Simulation summary

Formula & Space group & Functional & Undoped conductivity over relaxation time (a, 900 K) [×10¹⁸ per Ω m s] & Undoped conductivity over relaxation time (c, 900 K) [×10¹⁸ per Ω m s] \\
\hline
CdZnGe$_2$P$_4$ & I$\bar{4}$ & r2SCAN + spin-orbit coupling & 0.0022 & 0.0021 \\